Q: What does r²SCAN+rVV10 give for the band of the Si-O stretch of OH bonded to Hf and Si (one mode per cell) at the reacting site before the step O-HfCl2(OH)* + H2O → O-HfCl(OH)2* + HCl (earlier: HfCl4 binds at O-H and loses Cl as HCl, then H2O replaces the grafted group's Cl with OH, releasing HCl) on low-cristobalite SiO2(101) (single-silanol coverage: 4.9 nm⁻²) (1.6 nm² cell) (remark: not checked against measurements)?
A: The infrared intensity per cell for polarization perpendicular to the surface is 48 km/mol.

Task: estimate the r²SCAN+rVV10 result for the band of the Ga-O stretch of O bonded to three Ga and Zn (mixed with the Zn-O stretch of O bonded to three Ga and Zn; one mode per cell) at the reacting site before the step O-GaMe2* + H2O → O-GaMe(OH)* + CH4 (earlier: GaMe3 binds at O-H and loses Me as CH4) on a-InGaZnO4 (6.9 OH/nm²) (1.2 nm² cell) (remark: not checked against measurements; one small patch, and a learned potential made the glass; less sure, as it couples to atoms that were held).
Answer: infrared intensity per cell for polarization perpendicular to the surface 1.2 km/mol

Task: estimate the DFT-PBEsol result for the band of the torsion of OH bonded to Si (2 modes per cell) at the reacting site after the step O-H* + HfCl4 → O-HfCl3* + HCl on Si(111) with each topmost Si atom capped by a single OH group (1.2 nm² cell) (remark: not checked against measurements; an idealized termination; the product may have lower forms).
Answer: infrared intensity per cell for polarization perpendicular to the surface 0.0 km/mol

Task: estimate the r²SCAN+rVV10 result for the band of the scissor of NH2 bonded to Si (4 modes per cell) at the reacting site before the step Ru(chd)(CO)3 → Ru(chd)(CO)2* + CO (chd = 1,3-cyclohexadiene) on β-Si3N4(0001) with 6.0 NH2 and 6.0 NH per nm² (1.5 nm² cell) (remark: not checked against measurements).
Answer: infrared intensity per cell for polarization perpendicular to the surface 130 km/mol

Q: What does rev-vdW-DF2 give for the band of the C-H stretch of CH2 bonded to two C (the 2nd highest in wavenumber of 3 such; one mode per cell) at the reacting site after the step Ru(EtCp)2 → C14H17Ru* + H* (Ru(EtCp)2 dissociates at a C-H bond of an ethyl's CH3) on Ir(111), with a quarter layer of O in fcc hollows (2×2) (1.0 nm² cell) (remark: not checked against measurements; the product may have lower forms)?
A: The infrared intensity per cell for polarization perpendicular to the surface is 6.9 km/mol.

Q: What does rev-vdW-DF2 give for the band of the O-H stretch of OH bonded to Al (4 modes per cell) at the reacting site before the step O-H* + HfCl4 → O-HfCl3* + HCl on hydroxylated α-Al2O3(1-102), with 4.1 terminal OH and 4.1 bridging OH per nm² (1.2 nm² cell) (remark: not checked against measurements)?
A: The infrared intensity per cell for polarization perpendicular to the surface is 61 km/mol.

Q: What does DFT-PBEsol give for the band of the wag of NH2 bonded to Al (mixed with the rock of NH2 bonded to Al; the higher in wavenumber of 2 such; 3 modes per cell) at the reacting site after the step N-H* + MoO2Cl2 → N-MoO2Cl* + HCl on AlN(10-10), with one NH2 on each top Al and one H on each top N (0.9 nm² cell) (remark: not checked against measurements; the product may have lower forms)?
A: The infrared intensity per cell for polarization perpendicular to the surface is 7.5 km/mol.

Q: What does rev-vdW-DF2 give for the band of the Ru-C stretch of CH2 bonded to C and Ru (mixed with the skeletal bend at CH bonded to two C, Pt and Ru; one mode per cell) at the reacting site after the step Pt(MeCp)Me3 → C9H15Pt* + H* (Pt(MeCp)Me3 dissociates at a C-H bond of the ring's methyl) on bare Ru(0001) (1.0 nm² cell) (remark: not checked against measurements; the product may have lower forms)?
A: The infrared intensity per cell for polarization perpendicular to the surface is 16 km/mol.

Task: estimate the DFT-PBEsol result for the band of the Hf-Cl stretch of Cl bonded to Hf (the higher in wavenumber of 2 such; one mode per cell) at the reacting site after the step N-H* + HfCl4 → N-HfCl3* + HCl on monoclinic HfO2(001) after amination, bearing bridging NH2 at 3.8 nm⁻² and bridging OH at 3.8 nm⁻² (1.1 nm² cell) (remark: not checked against measurements; the product may have lower forms).
Answer: infrared intensity per cell for polarization perpendicular to the surface 21 km/mol